Computed values

transition-state theory on ωB97M-V//r2SCAN+rVV10 gives trihydrido(trimethylamine)aluminium adsorbed on a full inhibitor layer of (dimethylamino)trimethylsilane (bound by SiMe3(NMe2) + H* → SiC3H9* + C2H7N; 2.8 per nm²) on OH-terminated amorphous SiO2 (4.1 OH nm⁻²) (1.45 nm² cell) (remark: not checked against measurements; one patch of a glass that a learned potential made; the slab has a lower form; with estimated vibrations) a log10 k_des (k_des in s⁻¹) for desorption of the intact molecule at 150 °C of 11.6 and a log10 k_des (k_des in s⁻¹) for desorption of the intact molecule at 250 °C of 12.6.
transition-state theory on r2SCAN+rVV10 predicts that HfCl4 adsorbed on a full inhibitor layer of isopropanol (bound by iPrOH + OH* → C3H7O* + H2O; 5.0 per nm²) on OH-terminated amorphous HfO2 (6.7 OH nm⁻²) (1.19 nm² cell) (remark: not checked against measurements; one patch of a glass that a learned potential made; with estimated vibrations) has a log10 k_des (k_des in s⁻¹) for desorption of the intact molecule at 150 °C of 12.4.
transition-state theory on r2SCAN+rVV10 gives (cyclopentadienyl)trimethoxohafnium adsorbed on a full inhibitor layer of aniline (bound by aniline → C6H6N* + ½ H2; 5.4 per nm²), less one molecule per cell, on clean copper (111) surface (1.48 nm² cell) (remark: not checked against measurements; with estimated vibrations) a log10 k_des (k_des in s⁻¹) for desorption of the intact molecule at 150 °C of 12.2.
transition-state theory on optB88-vdW//r2SCAN+rVV10 predicts that bis(ethylcyclopentadienyl)ruthenium adsorbed on a full inhibitor layer of acetic acid (bound by AcOH → C2H3O2* + ½ H2; 6.8 per nm²), less one molecule per cell, on clean cobalt (0001) surface (1.47 nm² cell) (remark: not checked against measurements; with estimated vibrations) has a log10 k_des (k_des in s⁻¹) for desorption of the intact molecule at 150 °C of 9.8, a log10 k_des (k_des in s⁻¹) for desorption of the intact molecule at 250 °C of 11.4 and a log10 k_des (k_des in s⁻¹) for desorption of the intact molecule at 350 °C of 12.5.